KTiS2 in R3m / r²SCAN / average volume per atom 21.0 Å^3/atom
MgPtIn4 in I4/mcm / r²SCAN / width of the hyperbolic frequency range 0.00 eV / average interband contribution to Im(ε) in the 800–2500 nm range 42
Ce4N2Te2Se in C2/m / r²SCAN+rVV10 / resistivity–mean free path product along the worst axis 239 ×10⁻¹⁶ Ω m² / transport spin polarization P_t -6 %
SrMg2Ga4Al in R-3m / r²SCAN / imaginary dielectric function ε_2 (interband only) at 0.5 eV 104 / imaginary dielectric function ε_2 (interband only) at 0.75 eV 104 / imaginary dielectric function ε_2 (interband only) at 1 eV 59 / imaginary dielectric function ε_2 (interband only) at 1.25 eV 40 / imaginary dielectric function ε_2 (interband only) at 1.5 eV 31 / imaginary dielectric function ε_2 (interband only) at 2 eV 27
Cr4GaAl in P4/mmm / r²SCAN / perceptual lightness L* 77 / redness (a*) -3 / CIELAB b* (+ yellow, − blue) -1 / C* value in CIELAB color space 3
Ca2Rh4GeP3 in P-4m2 / r²SCAN / unscreened Drude plasma energy 3.79 eV / smallest principal value of unscreened ħω_p 2.28 eV / lowest plasmon energy 18.56 eV / LSPR quality factor −ε′/ε″ (λ = 633 nm) 0.44 / solar absorptivity of the opaque material 41 % / visible transmittance T_vis at a film thickness of 10 nm 37 %
CaCe2RhPt2Pb3 in Amm2 / r²SCAN / DOS at the Fermi level 0.83 per eV per atom
Pd3Ag5 in Cmmm / r²SCAN / optical dielectric constant (real part, 633 nm) -5.6 / imaginary dielectric function ε_2(633 nm) 13
TiNbNiAu in P4mm / r²SCAN / average volume per atom 15.5 Å^3/atom
CaNpCl6 in C2/m / r²SCAN+rVV10 shifted to the HSE06 gap / long-wavelength limit of the optical refractive index n_∞ 1.75 / ε_∞ 3.08 / RI at 589 nm 1.79 / optical anisotropy Δn in the long-wavelength limit 0.047 / Δn(589 nm) 0.051 / constringence 33
Ti2VCoIr2Al2 in P-4m2 / r²SCAN / theoretical E_gap with SO coupling 0.00 eV
Na2H2S in I4/mmm / r²SCAN+SOC / spin-orbit splitting energy Δ_0 of the valence band 0.071 eV / spin splitting ΔE_VB 0.00 meV / k-linear spin-splitting coefficient of the valence band 0.00 eV Å / spin-splitting energy ΔE (CB) 0.00 meV / conduction-band spin-splitting coefficient α 0.00 eV Å
Er5V2O12 in P-1 / r²SCAN+U / total mag. moment w/o 4f contribution 0.00 μB per formula unit
SrGeN2 in I-42d / r²SCAN shifted to the HSE06 gap / E_onset (direct absorption, α = 1/μm) 3.99 eV / theoretical onset–gap separation (E_onset − E_gap) 0.08 eV / E_onset (direct absorption, α = 10/μm) 5.02 eV / α_dir(589 nm) 0.00 per μm / ideal solar cell efficiency η (thickness L = 0.5 μm, direct absorption) 0.0 %
Sc3RhGa3 in C2/m / r²SCAN / average Bader volume per Sc atom 12.3 Å^3 / average Bader volume per Rh atom 23.6 Å^3 / average Bader volume per Ga atom 23.7 Å^3
Sr2AuIn6 in P-3m1 / r²SCAN / resistivity–mean free path product along the worst axis 17.6 ×10⁻¹⁶ Ω m²
V6Mo5Pd in Immm / r²SCAN / unscreened Drude plasma energy 4.40 eV / smallest principal value of unscreened ħω_p 4.17 eV / lowest plasmon energy 10.96 eV / LSPR quality factor −ε′/ε″ (λ = 633 nm) 0.23 / solar absorptivity of the opaque material 32 % / visible transmittance T_vis at a film thickness of 10 nm 15 %
YSc4Al2 in R-3m / r²SCAN / plasma frequency 1.80 eV / square root of the mean-square Fermi velocity 1.85 ×10⁵ m/s / product of electrical resistivity ρ and carrier mean free path λ 30.1 ×10⁻¹⁶ Ω m² / smallest intraband plasma frequency 1.36 eV / highest plasma frequency ω_p in any direction 1.98 eV / product of resistivity and electron mean free path along the most favourable axis 24.1 ×10⁻¹⁶ Ω m²
YInTe2 in C2/m / r²SCAN+rVV10 / shortest Y–Te bond length 3.07 Å / shortest In–Te bond length 3.16 Å
C36H28CuN2O2 in P-1 / HSE06 / max abs(m) in Cu atomic spheres 0.69 μB
ZrO(SO4) in C2/c / r²SCAN / m_h* along [10−1] 1.9 mₑ / hole effective mass along b 34 mₑ
beta-IrSn4 / r²SCAN / unscreened Drude plasma energy 3.93 eV / smallest principal value of unscreened ħω_p 3.55 eV / lowest plasmon energy 15.17 eV / solar absorptivity of the opaque material 40 % / visible transmittance T_vis at a film thickness of 10 nm 15 % / width of the hyperbolic frequency range 0.00 eV
TeSe5 in C2 / r²SCAN+rVV10 / average Bader volume per Te atom 31.5 Å^3 / average Bader volume per Se atom 27.2 Å^3
Sr3Sn2S7 in Pbam / r²SCAN / zz component of the Sn electric-field-gradient tensor in its principal axis system -7.02 ×10²¹ V/m² / tin electric field gradient (EFG) asymmetry parameter 0.79